DFT results

Hf3CoNiSi3 (Cmc21)
functional: GGA-PBEsol
heat of formation: -0.93 eV atom⁻¹

Pb2CaWO6 (I4/m)
functional: GGA-PBEsol
heat of formation: -2.03 eV atom⁻¹